According to r2SCAN+U+rVV10, Ni(NO3)2 in I41/a has a maximum on-site magnetic moment of 1.68 μ_B, a saturation magnetisation μ_0M_s of 0.00 T and a ferromagnetic stabilization energy relative to the lowest competing magnetic order of -4 meV per magnetic atom.
According to r2SCAN meta-GGA, AlPt5Sc2 (031) in Pbam has a γ_surf of 1.6 J/m^2.
At the DD-r2SCANH with spin-orbit coupling level, orthorhombic yttrium tungstate in Pbcn shows an energy by which the lowest direct gap exceeds the band gap with the DD-r2SCANH functional of 0.06 eV.
According to r2SCAN meta-GGA, luzonite-type Ga0.75Al0.25As has a volume per atom of 23 A^3/atom.
At the r2SCAN+rVV10 level, NaLi3TiTeSe3 in P212121 shows a net spin moment of 0.0 μB/atom.
According to HSE06 hybrid DFT, Ni3GaN in Pm-3m has an E_form of -0.2 eV atom⁻¹.
At the r2SCAN meta-GGA level, Y2O2(CO3) in Cmcm shows a ρ_calc of 4.62 g/cm³, an energy relative to competing phases of 32 meV/atom and a crystal binding energy relative to isolated atoms of 6.82 eV atom⁻¹.
At the HSE06 hybrid DFT level, copper(II) metavanadate in Cmce shows a calculated E_g (direct) of 2.69 eV.
At the r2SCAN+rVV10 level, PbGeClF3 in P213 shows a net spin moment of 0.0 μB/atom.
According to a search for surface states (r2SCAN+rVV10), ZnBe3Se4 in Cm (remark: may differ on a face or cut of like energy) has a calculated total in-gap energy width of surface states of 0.28 eV, a calculated extent of occupied surface states into the band gap of 0.00 eV and a calculated extent of unoccupied surface states into the band gap of 0.28 eV.
At the r2SCAN+U level, Ni12Mg11AgO24 in Cm shows a calculated bandgap of 0.5 eV.
According to r2SCAN meta-GGA, barium tetragermanate-type BaSi4O9 (20-21) in P321 (remark: perhaps lowered by a distortion) has a γ_surf of 1.4 J/m^2.
At the r2SCAN meta-GGA level, RbZr4N5 in R-3m shows a volume per atom of 14 A^3/atom.
According to DD-RSH-CAM with spin-orbit coupling, HfMgAc2Te6 in P2_1/c has a calculated bandgap of 1.2 eV.
According to r2SCAN+rVV10, Bi2LaCa2OSe5 in P3m1 has an E_form of -1.6 eV atom⁻¹.
At the r2SCAN meta-GGA level, Ca7Co8N8 in P-4m2 shows a maximum on-site magnetic moment of 1.55 μ_B, a saturation magnetisation μ_0M_s of 0.00 T, an absolute value of the spin polarization at E_F of 0.00 % and a ferromagnetic stabilization energy relative to the lowest competing magnetic order of -262 meV per magnetic atom.